[HSEsol] Zr2Ir2NiCuAl2 (space group #115): bulk elastic modulus = 196 GPa
[PET-OMat-S+D3(BJ) (machine-learned potential)] VP2S6 (space group R3), sheet, 1 layer: heat of formation = -0.40 eV atom⁻¹
[DFT-LDA] Ga2Si2O7 (space group #12), Pb substituting for Ga, 1 in 8: total spin moment per cell = 0.907 μ_B, maximum atom-resolved spin moment = 0.217 μ_B
[DFT (r2SCAN)] V4AgS8 (space group #119), (001)-oriented surface, 4.8 Å film: net magnetization = 0.38 μB per atom
[hybrid DFT (HSE06)] IrSiTe (space group #14), (010)-oriented surface, 12.5 Å film: calculated bandgap energy = 0.62 eV
[DFT (r2SCAN)] TiPdNi4 (space group F-43m), Fe substituting for Pd, 1 in 4: a-axis length = 6.593 angstrom, mean distance between the dopant and its 16 nearest neighbours = 2.752 angstrom, relative change in volume per atom = 0.052 %
[DFT (r2SCAN)] Nb7Rh6 (space group R-3m), (10-11) surface, 4.4 Å film: E_vac − EF = 4.09 eV
[DFT-LDA] Zr2SeTe3 (space group Pm), sheet, 1 layer: calculated bandgap energy = 0.00 eV